Computed values

With r²SCAN+rVV10, we obtain for Ba2BiInS5 (Pnma) a formation energy from the elements of -1.47 eV/atom.

With r²SCAN+U, we obtain for Y2MoO6 (P321) a formation energy from the elements of -3.13 eV/atom.

Calculations on InWO3 (Pm-3m) with r2SCAN (remark: the magnetic order is undecided) yield a maximum local moment m_max of 0.06 μ_B, a saturation magnetic polarisation Js of 0.02 T, an abs((N_↑ − N_↓)/(N_↑ + N_↓)) at EF of 3 % and an energy change from FM to the most stable non-FM ordering of 2 meV per magnetic atom.

Calculations on BaGaC3 (P6/mmm) with r²SCAN+rVV10 yield a bulk modulus of 103 GPa.

Calculations on BaCa3Mg8N8 (P-3m1) with r2SCAN yield a mass per unit volume of 3.38 g cm⁻³, an energy relative to competing phases of 52 meV atom⁻¹ and a cohesion energy of 3.90 eV/atom.

Calculations on Y2ZrN3 (P-3m1) with r2SCAN yield a magnetic moment of 0.00 μ_B/atom.

Calculations on a (100)-oriented surface of K3W2Si2N8 (P-4) with r2SCAN yield an E_surf of 1.08 J/m².

With r²SCAN+rVV10, we obtain for a (510)-oriented surface of Rh5In4Al (C2/m) a WF of 4.81 eV.